Simulation summary

At the DD-r2SCAN level, the Se_{N} defect in β-N4Si3 (on N bonded to 3 Si at 1.73 Å on average, magnetization 0 μB per cell at charge +1 and 1 μB per cell at charge 0, not the lowest-energy form at charge +1) (remark: one charge is never the lowest (negative U); one vibration describes it poorly; such barriers missed their lab check, and real ones can be far lower) shows a classical barrier for hole capture at charge state 0 (configuration-coordinate diagram) of 1.07 eV. According to ωB97M-V/C-PCM//B3LYP-D4, the aqueous cleavage of the Si-O bond of Si(CH3)2-O in the ring Si(CH3)2O(SiH2O)2 (a cluster model of a low-k organosilicate) by F⁻ (3 additional explicit water molecules, 1 M etchant, associative mechanism) (remark: this method missed its lab check; the change with temperature is unreliable) has a log10 of the Eyring rate constant per bond (s⁻¹) at 80 °C and 1 M etchant of 2.0. According to DFT (r2SCAN), Li on Zn's site next to Sn on Ga's site in InGaZnO4 (P2/m) (with its cations ordered, in its lowest form at each charge) (remark: not checked against measurements) has a lowest eigenvalue of the elastic dipole tensor in charge state 0 (positive for lattice expansion) of 5.5 eV, an intermediate principal elastic dipole component, charge 0 (sign convention: positive = expansive) of 5.8 eV and a largest principal value of the elastic dipole tensor in charge state 0 (positive for lattice expansion) of 6.0 eV. According to r2SCAN+rVV10, MoOF4 adsorbed on a full inhibitor layer of (dimethylamino)trimethylsilane (bound by SiMe3(NMe2) → SiC5H14N* + ½ H2; 2.0 per nm²) on clean W(110) surface (lateral cell area: 1.48 nm²) has a nearest-neighbour distance from the molecule's O to surface W of 2.07 Å, a vertical position of the precursor's Mo atom relative to the topmost non-hydrogen atom of the unperturbed layer, positive above of -0.9 Å and a net Bader charge of the adsorbed molecule of -1.17 e. At the ωB97X-D3(BJ) level, an intermediate of the gas-phase ligand exchange Nb(CH3O)5 + Al(CH3)3 → Nb(CH3O)4(CH3) + Al(CH3O)(CH3)2 (singlet, with both the old and the new bonds) shows an Al–O distance (bond formed in the reaction) of 1.83 Å and a Mayer bond order (MBO) of the Al–O bond created during the reaction of 0.60. According to CCSD(T)//ωB97X-D3(BJ), dissociative electron attachment to gas-phase SF2 yielding F⁻ and SF (remark: not checked against measurements) has an Eth (thermochemical, 0 K) of 0.45 eV. At the r2SCAN-D4//ωB97X-D3(BJ) level, the AlCl2⁺ + CF3 + 2e⁻ channel in electron ionization of gas-phase Al(CF3)Cl2 (remark: not checked against measurements) shows an Eth (thermochemical, 0 K) of 10.93 eV. At the r2SCAN+rVV10 level, tricarbonyl(2,3-dimethylbutadiene)ruthenium adsorbed on Mo(110), with half a layer of O in threefold hollows (2×1) (coverage 0.89 per nm², reacted: split into RuC8H10O2 (on Mo and O) and CO (on Mo), 1 Ru-C bond opened) (remark: not checked against measurements; other products may be lower) shows a reactive adsorption energy relative to the gas-phase molecule (negative = exothermic) of -2.00 eV.